Simulation summary

Compound & System & Functional & Remark & Smallest separation between an Ta atom of the molecule and an H atom of an inhibitor [angstrom] & Vertical distance of the precursor's Ta above the undisturbed layer's highest heavy atom [angstrom] & net Bader charge of the adsorbed molecule [e] \\
\hline
Mo (110), bare & (tert-butylimido)tris(dimethylamido)tantalum adsorbed on a full inhibitor layer of butanethiol (bound by BuSH → C4H9S* + ½ H2; 5.9 per nm²), less one molecule per cell,, 1.54 nm² periodic slab model & r2SCAN+rVV10 & its electronic state is in doubt & 3.43 & 3.6 & 0.01 \\